Simulation summary

F on O's site in amorphous Ga-Zn oxide (Ga:Zn = 1:1), at an O site originally bonded to Ga at 1.92 Å, Ga at 1.96 Å, Zn at 2.00 Å, Zn at 2.21 Å; HSE06 (relaxed in HSE06) (remark: a learned potential made the glass; not checked against measurements; one site in one model); (1-/1+) charge transition level below the CBM: -0.28 eV